First-principles data

Calculations on YPdZn [Pnma] (at the r2SCAN equilibrium geometry, lattice constants ordered b < a < c) with LAK + Boltzmann transport with a constant mean free path (remark: the same calculation in r2SCAN missed its lab check; so anisotropic that a polycrystal's value can lie far from the mean) yield an effective carrier density derived from the magnitude of the averaged Hall coefficient at 295 K of 2.83 ×10²² cm⁻³ and a carrier Hall mobility normalised to a mean free path of 1 nm at 295 K of 1.36 cm2/V·s.

With LAK + Boltzmann transport with a constant mean free path, we obtain for Lu4NiGa12 [Im-3m] (r²SCAN geometry) (remark: the same calculation in r2SCAN missed its lab check; the mean Hall coefficient's sign depends on the scattering that is assumed) an effective carrier density derived from the magnitude of the averaged Hall coefficient at 295 K of 0.811 ×10²² cm⁻³ and a carrier Hall mobility normalised to a mean free path of 1 nm at 295 K of 2.43 cm2/V·s.

Calculations on LiIrGa2 [Fm-3m] (r2SCAN structure) with r2SCAN + Boltzmann transport with a constant mean free path (remark: this method missed its lab check) yield an effective carrier density derived from the magnitude of the averaged Hall coefficient at 295 K of 15.6 ×10²² cm⁻³ and a carrier Hall mobility normalised to a mean free path of 1 nm at 295 K of 0.483 cm2/V·s.

With r2SCAN + Boltzmann transport with a constant mean free path, we obtain for LaGa2 [P6/mmm] (r2SCAN structure) (remark: this method missed its lab check; the lattice has imaginary phonons at 295 K in one or more functionals; the bands' parts of the mean Hall coefficient nearly cancel, so unequal scattering could change even its sign) an effective carrier density derived from the magnitude of the averaged Hall coefficient at 295 K of 16.2 ×10²² cm⁻³ and a carrier Hall mobility normalised to a mean free path of 1 nm at 295 K of 0.207 cm2/V·s.

Calculations on Li2Ni12P7 [P-6] (r²SCAN geometry) with LAK + Boltzmann transport with a constant mean free path (remark: the same calculation in r2SCAN missed its lab check; so anisotropic that a polycrystal's value can lie far from the mean) yield an effective carrier density derived from the magnitude of the averaged Hall coefficient at 295 K of 2.75 ×10²² cm⁻³ and a carrier Hall mobility normalised to a mean free path of 1 nm at 295 K of 1.22 cm2/V·s.

Calculations on CuSe [Cmcm] (r2SCAN structure, axes a < b < c) with LAK + Boltzmann transport with a constant mean free path (remark: the same calculation in r2SCAN missed its lab check; so anisotropic that a polycrystal's value can lie far from the mean) yield an effective carrier density derived from the magnitude of the averaged Hall coefficient at 295 K of 1.10 ×10²² cm⁻³ and a carrier Hall mobility normalised to a mean free path of 1 nm at 295 K of 2.32 cm2/V·s.

With PBEsol + Boltzmann transport with a constant mean free path, we obtain for La3V2N6 [I4/mmm] (r²SCAN geometry) (remark: the same calculation in r2SCAN missed its lab check; so anisotropic that a polycrystal's value can lie far from the mean) an effective carrier density derived from the magnitude of the averaged Hall coefficient at 295 K of 0.458 ×10²² cm⁻³ and a carrier Hall mobility normalised to a mean free path of 1 nm at 295 K of 4.59 cm2/V·s.

With LAK + Boltzmann transport with a constant mean free path, we obtain for SrAg2Ge2 [I4/mmm] (r²SCAN geometry) (remark: the same calculation in r2SCAN missed its lab check) an effective carrier density derived from the magnitude of the averaged Hall coefficient at 295 K of 14.9 ×10²² cm⁻³ and a carrier Hall mobility normalised to a mean free path of 1 nm at 295 K of 0.257 cm2/V·s.